Computed values

Q: What does WC give for Co2Ag3Cu (P2/m)?
A: The density of states within about 0.2 eV of the Fermi level is 0.900 states/eV per atom, the spin polarisation near the Fermi level is -66.40 % and the largest spin moment on one atom is 1.686 μB.

Task: estimate the DFT-PBE result for platinum (Pt).
Answer: density of states within about 0.2 eV of the Fermi level 1.893 states/eV per atom, mean Fermi velocity 4.095 10⁵ m/s, shear modulus (Hill average) 55.40 GPa, Young's modulus (Hill average) 154.9 GPa, elastic constant C11 312.3 GPa and elastic constant C12 223.6 GPa
As measured, it has a shear modulus of 61 GPa (polycrystal, 291 K, pure, cast), a Young's modulus of 165 GPa (fcc, 298 K, annealed), a C11 of 347 GPa (cubic, single crystal, 298 K) and a C12 of 250.7 GPa (single crystal, 300 K).

Task: estimate the DFT-PBEsol result for MnCo2Ge (Fm-3m).
Answer: density of states within about 0.2 eV of the Fermi level 0.321 states/eV per atom, mean Fermi velocity 5.013 10⁵ m/s, spin polarisation near the Fermi level 97.59 %, shear modulus (Hill average) 103.3 GPa, Young's modulus (Hill average) 269.4 GPa and elastic constant C11 312.6 GPa

Q: What does DFT (r2SCAN) give for FeCoPdNi (Pmmm) (-1.5% uniaxial strain along [010])?
A: The density of states within about 0.2 eV of the Fermi level is 0.445 states/eV per atom, the mean Fermi velocity is 4.755 10⁵ m/s, the spin polarisation near the Fermi level is -37.79 % and the largest spin moment on one atom is 3.113 μB.